First-principles data

Calculations on TiVWMn in F-43m with r²SCAN yield an average DOS within approximately ±0.2 eV of the Fermi level of 1.112 states/eV per atom and a ⟨v_F⟩ of 3.810 10⁵ m/s. With rMS-RPBEl, we obtain for Nb-site Ta (Ta(Nb)) (site 3 of 3) in V2WNb3C6 in Pm (substituted fraction x = 1/6) an average DOS within approximately ±0.4 eV of the Fermi level of 0.423 states/eV per atom.